alpha-Al2O3 in R-3c, Ca on Al's site next to F on O's site, charge -1, spin 1/2, about C1 symmetry, nucleus: Al with 5 O at 1.83 to 2.03 Å, with the most spin by DFT-HSE06 (remark: this charge is never the stable one; the isotropic part lacks core polarization) => aluminum-27 A-tensor principal value closest to zero 733 MHz, intermediate-magnitude principal component of A(²⁷Al) 734 MHz, ²⁷Al principal hyperfine constant Aii (largest in magnitude) 823 MHz